[ωB97M-V//ωB97X-D3(BJ)] e + SiHCl2 → H + SiCl2+ + 2e (dissociative ionization, gas phase) (remark: not checked against measurements): thermochemical threshold at 0 K = 11.47 eV
[CCSD(T)//ωB97X-D3(BJ)] formation of the SnClBr2⁺/Br⁻ ion pair in electron collisions with free SnClBr3 molecules (remark: not checked against measurements): thermochemical threshold at 0 K = 8.08 eV
[ωB97M-V//ωB97X-D3(BJ)] dissociative attachment of a free electron to GaH2Br (gas phase, products GaHBr⁻ and H) (remark: not checked against measurements): thermochemical threshold at 0 K = 1.19 eV
[B2GP-PLYP-D3(BJ)//ωB97X-D3(BJ)] formation of the Ir(NH2)⁺/F⁻ ion pair in electron collisions with free IrF(NH2) molecules (remark: not checked against measurements; a ground state's spin is unsure; spin-contaminated): thermochemical threshold at 0 K = 9.35 eV
[B2GP-PLYP-D3(BJ)//ωB97X-D3(BJ)] the gas-phase dissociative electron attachment e⁻ + Ru(PhEt)(C4H6) → Ru(C4H6)⁻ + PhEt, PhEt: ethylbenzene, ligand: butadiene (remark: not checked against measurements): thermochemical threshold at 0 K = 3.21 eV
[CCSD(T)//ωB97X-D3(BJ)] formation of the SiHCl⁺/Cl⁻ ion pair in electron collisions with free SiHCl2 molecules (remark: not checked against measurements): thermochemical threshold at 0 K = 8.93 eV
[PBE0-D3(BJ)//ωB97X-D3(BJ)] the gas-phase dissociative ionization e⁻ + AsCl → As⁺ + Cl + 2 e⁻ (remark: not checked against measurements; an atom's spin-orbit lowering may be too small): thermochemical threshold at 0 K = 13.05 eV
[r2SCAN-D4//ωB97X-D3(BJ)] the gas-phase dissociative ionization e⁻ + HfCl3(OtBu) → HfCl2(OtBu)⁺ + Cl + 2 e⁻ (remark: not checked against measurements): thermochemical threshold at 0 K = 12.23 eV
[CCSD(T)//ωB97X-D3(BJ)] electron ionization of gaseous Sn(NH2)2 with neutral loss of Sn(NH2) to leave NH2⁺ and 2 free electrons (remark: not checked against measurements): thermochemical threshold at 0 K = 14.36 eV
[CCSD(T)//ωB97X-D3(BJ)] the gas-phase ion-pair formation e⁻ + PH(iPr) → P(iPr)⁺ (rearranged) + H⁻ + e⁻ (remark: not checked against measurements): thermochemical threshold at 0 K = 10.52 eV
[B2GP-PLYP-D3(BJ)//ωB97X-D3(BJ)] gas-phase dissociative electron attachment e⁻ + SnCl2(NMe2)2 → SnCl(NMe2)2 + Cl⁻ (remark: not checked against measurements): thermochemical threshold at 0 K = 0.10 eV
[B2GP-PLYP-D3(BJ)//ωB97X-D3(BJ)] gas-phase DEA reaction e⁻ + NbS → Nb + S⁻ (remark: not checked against measurements): thermochemical threshold at 0 K = 3.57 eV
[B2GP-PLYP-D3(BJ)//ωB97X-D3(BJ)] gas-phase ion-pair formation e⁻ + MoCp2Me → MoCpMe⁺ + Cp⁻ + e⁻ (remark: not checked against measurements): thermochemical threshold at 0 K = 8.79 eV
[r2SCAN-D4//ωB97X-D3(BJ)] the gas-phase ion-pair formation e⁻ + GaCl(NH2)2 → GaCl(NH2)⁺ + NH2⁻ + e⁻ (remark: not checked against measurements): thermochemical threshold at 0 K = 10.57 eV
[B2GP-PLYP-D3(BJ)//ωB97X-D3(BJ)] the gas-phase dissociative ionization e⁻ + SiMe2(iBu) → SiMe2⁺ + iBu + 2 e⁻ (remark: not checked against measurements): thermochemical threshold at 0 K = 10.23 eV
[r2SCAN-D4//ωB97X-D3(BJ)] gas-phase ion-pair formation e⁻ + Ge(OH)(acac) → Ge(OH)⁺ + acac⁻ + e⁻, acac: acetylacetonato (remark: not checked against measurements): thermochemical threshold at 0 K = 8.31 eV
[CCSD(T)//ωB97X-D3(BJ)] formation of the VO2⁺/Br⁻ ion pair in electron collisions with free VO2Br molecules (remark: not checked against measurements; some of this molecule's thresholds have a large triples correction): thermochemical threshold at 0 K = 8.92 eV
[PBE0-D3(BJ)//ωB97X-D3(BJ)] gas-phase ion-pair formation e⁻ + InMe2(NiPr2) → InMe(NiPr2)⁺ + CH3⁻ + e⁻ (remark: not checked against measurements): thermochemical threshold at 0 K = 8.18 eV
[PBE0-D3(BJ)//ωB97X-D3(BJ)] gas-phase dissociative electron attachment e⁻ + LaH(NHMe)2 → La(NHMe)2⁻ + H (remark: not checked against measurements): thermochemical threshold at 0 K = 2.20 eV
[r2SCAN-D4//ωB97X-D3(BJ)] gas-phase ion-pair formation e⁻ + SiMe2(OtBu) → SiMe(OtBu)⁺ + CH3⁻ + e⁻ (remark: not checked against measurements): thermochemical threshold at 0 K = 9.74 eV
[PBE0-D3(BJ)//ωB97X-D3(BJ)] gas-phase dissociative ionization e⁻ + MoCl3(NCMe) → MoCl2(NCMe) + Cl⁺ + 2 e⁻, NCMe: acetonitrile (remark: not checked against measurements): thermochemical threshold at 0 K = 15.94 eV
[CCSD(T)//ωB97X-D3(BJ)] electron ionization of gaseous In(SH)3 with neutral loss of In(SH)2 to leave SH⁺ and 2 free electrons (remark: not checked against measurements): thermochemical threshold at 0 K = 13.41 eV
[PBE0-D3(BJ)//ωB97X-D3(BJ)] e + Si(O)H(OH) → O + SiH(OH)+ + 2e (dissociative ionization, gas phase) (remark: not checked against measurements): thermochemical threshold at 0 K = 14.76 eV
[PBE0-D3(BJ)//ωB97X-D3(BJ)] the gas-phase dissociative electron attachment e⁻ + CHF2CF2CH2F → CHF2CF2CHF + H⁻, parent molecule: 1,1,2,2,3-pentafluoropropane (remark: not checked against measurements): thermochemical threshold at 0 K = 3.52 eV